Calculated properties

With WC, we obtain for MgHg2S3 [P3m1] (remark: doubtful: it includes the strain energy of another functional's geometry) a formation energy from the elements of -0.59 eV/atom. With GGA-PBEsol, we obtain for Ge5N8Si [Pm] (-2% (010) biaxial strain) an average in-plane stress (σxx + σyy)/2 (tensile > 0) of -8.828 GPa. With LDA, we obtain for AsIn4N3 [Amm2] (+2% (010) biaxial strain) a DOS within ~0.2 eV of EF of 0.113 states/eV per atom, an E_strained − E_unstrained of 7.674 meV/atom and an average in-plane stress (σxx + σyy)/2 (tensile > 0) of 3.402 GPa. Calculations on GeSSe [P3m1] with LDA yield a lowest zone-centre optic mode frequency (negative when imaginary) of 124.5 cm-1. With rev-vdW-DF2, we obtain for SnO [Cmce] a formation energy from the elements of -1.33 eV/atom. Experiment gives SnO (P4/nmm) a formation enthalpy of -285.8 kJ/mol (298 K). Calculations on GaInP2 [P3m1] with GFN1-xTB (tight binding) yield a stiffness matrix element C44 of 26.41 GPa, a Poisson's ratio from the Hill-averaged bulk and shear moduli of 0.300, a Vickers hardness predicted by an empirical model of 4.957 GPa, an aggregate compressional wave velocity VP of 5.203 km s⁻¹, a vt (polycrystal) of 2.781 km s⁻¹ and a θD^el of 320.1 K. With PET-MAD-S 1.6+D3(BJ) (machine-learned potential), we obtain for CuGaW2O8 [P2] (-3% biaxial strain in the (001) plane) an E_strained − E_unstrained of 15.88 meV/atom and an average in-plane stress (σxx + σyy)/2 (tensile > 0) of -8.539 GPa. With MACE-MPA-0 (machine-learned potential), we obtain for CoGePd [P6_3/mmc] (remark: not the ground state) a lowest zone-centre optic mode frequency (negative when imaginary) of 32.57 cm-1.